Q: What does r²SCAN give for N2 as a molecular interstitial in an amorphous oxide with cation composition In:Ga = 2:1 (averaged over void-adjacent sites) (remark: a learned potential made the glass; not checked against measurements; a lower hop is often missed; one hop doesn't show how mobile it is)?
A: The lowest single-jump migration energy Em of N2 (charge 0) is 2.13 eV.

Q: What does r²SCAN give for N2 as a molecular interstitial in an amorphous InGaZnO4 matrix (averaged over void-adjacent sites) (remark: a learned potential made the glass; not checked against measurements; a lower hop is often missed; one hop doesn't show how mobile it is)?
A: The lowest single-jump migration energy Em of N2 (charge 0) is 1.63 eV.